Q: What does r2SCAN give for the (100) surface of AsTe (Fm-3m)?
A: The surface energy is 0.21 J/m2.

Task: estimate the r²SCAN+rVV10 result for trigonal Al2Ga4O9 (#165).
Answer: bulk modulus 246 GPa